{"formula": "reaction Ru(cymene)(tmm)* → Ru(CH2C(CH)CH2)(cymene)* + H* on Ru(0001) precovered with 10.1 H per nm²", "case": "1.59 nm² cell, cymene: p-cymene, tmm: trimethylenemethane", "xc": "harmonic transition-state theory on rev-vdW-DF2", "remark": "this method missed its lab check on clean surfaces' barriers; the search may have missed a lower arrangement of the layer; may be too fast, as any rise to the separated fragments isn't counted", "log10 of the rate constant of the forward reaction in s⁻¹ at 200 °C": 12.3, "log10 of the rate constant of the forward reaction in s⁻¹ at 300 °C": 12.5, "log10 of the rate constant of the forward reaction in s⁻¹ at 400 °C": 12.6}
{"formula": "gaseous Pb(NMe2)", "xc": "ωB97M-V//PBE0-D3(BJ)", "multiplicity of the most stable spin state": 2}